First-principles data

With HSE06 with spin-orbit coupling, we obtain for Cs2NiSb2 (Cmcm, No. 63) a spin splitting at the valence edge in HSE06 of 0.000 meV, a Rashba coefficient of the valence edge in HSE06 of 0.00 eV Å, a spin splitting at the conduction edge in HSE06 of 0.000 meV, a Rashba coefficient of the conduction edge in HSE06 of 0.00 eV Å and a valley splitting of the valence edge in HSE06 of 0.000 meV.